Computed values

elpasolite Cs2NaScF6 (space group Fm-3m) by DFT-r2SCAN => heat of formation -3.60 eV/atom
scandium monotelluride (ScTe) (space group P6_3/mmc, no. 194) by DFT-r2SCAN => heat of formation -1.32 eV/atom
Tl2SrO4 (space group Pnma, no. 62) by r2SCAN+rVV10 => heat of formation -1.56 eV/atom
Sc3PtSi3 (space group Pnma, no. 62) by DFT-r2SCAN => heat of formation -1.05 eV/atom
Lu2IrGe2 (space group C2/m) by DFT-r2SCAN => heat of formation -0.97 eV/atom
Mg2Zn3TeS4 (space group I-4m2, no. 119) by DFT-HSE06 => heat of formation -1.05 eV/atom
MgZn2O3 (space group Cmc21) by DFT-r2SCAN => heat of formation -2.06 eV/atom
thortveitite-type In2Ge2O7 (space group C2/m) by DFT-r2SCAN => heat of formation -1.84 eV/atom
SrH2Cl4 (space group Fdd2, no. 43) by DFT-r2SCAN => heat of formation -1.51 eV/atom
discandium carbide (Sc2C) (space group P-3m1, no. 164) by DFT-PBEsol => heat of formation -0.46 eV/atom
CsNb4O5F (space group P4/mmm) by DFT-r2SCAN => heat of formation -2.51 eV/atom
Ca3Nb6O11 (space group P-3m1) by r2SCAN+rVV10 => heat of formation -2.80 eV/atom
Ca4Sb2Te (space group I-42d, no. 122) by DFT-HSE06 => heat of formation -1.36 eV/atom
Bi2Si3O9 (space group P6_3/m, no. 176) by DFT-HSE06 => heat of formation -2.32 eV/atom
BaIn2O4 (space group P2_1/c, no. 14) by DFT-r2SCAN => heat of formation -2.15 eV/atom
BaCuSn2 (space group Cmcm, no. 63) by DFT-PBEsol => heat of formation -0.48 eV/atom